Simulation summary

| Crystal | System | Method | Remark | Enthalpy relative to the separated reactants at 298 K [kJ/mol] |
|---|---|---|---|---|
| reactant complex of the gas-phase reaction HfCpCl3 + Si(OH)3(Si(OH)3) → Hf(Si(OH)3)Cl3 + Si(OH)3(cyclo[CHCHCHCHCH]) | singlet; second reactant: a molecular model of an oxygen vacancy, which is an Si-Si bond; surface modeled: silica | r2SCAN-D4//ωB97X-D3(BJ) | not checked against measurements | -93.8 |